Computed values

We ran r2SCAN on PbSiGe2 (P3m1, No. 156) (remark: doubtful: it includes the strain energy of another functional's geometry) and found that its ΔE_f is 0.2 eV atom⁻¹.
When rutile germanium dioxide (P42/mnm, No. 136) (at 6 GPa) is calculated with rigid-ion Morse (force field), the lowest zone-centre optic mode frequency (negative when imaginary) is 224.6 cm⁻¹.
When ThIr2Si2 (P4/nmm, No. 129) (+3% biaxial strain in the (001) plane, other dimensions held) is calculated with SevenNet-0 (machine-learned potential) (remark: without LO-TO splitting), the maximum zone-center phonon frequency (no LO-TO splitting) is 334 cm⁻¹.
We ran PBE on Li2CoRhO4 (C2/m) (-0.5% biaxial strain in the (100) plane) and found that its longest center-to-vertex distance in the Li coordination polyhedron is 2.270 Å and its strain along the (100) plane normal is 0.349 %.